DFT results

| formula | case | theory | remark | O–Hf bond length [Å] | d(O–Hf_ads) [Å] |
|---|---|---|---|---|---|
| amorphous HfO2 with 6.7 OH per nm² | surface O atom (bonded to Hf, and to Hf of the adsorbate; level with the adsorbate-free surface's top heavy atom) beside the adsorbed product of the step O-H* + HfCl4 → O-HfCl3* + HCl, coverage 0.84 per nm² | r2SCAN+rVV10 | one small patch, and a learned potential made the glass; the product may have lower forms | 2.04 | 1.86 |